Computed values

crystal  symmetry  system  theory  heat of solution of chromium on the titanium sublattice [eV]  ΔH_sol(Cr on Ti site) at saturation [eV]  volume change per Cr atom substituting for Ti [Å3]
titanium gallium nitride Ti4GaN2  Cmcm, No. 63  dilute Cr impurity  r²SCAN  1.02  1.02  -2.0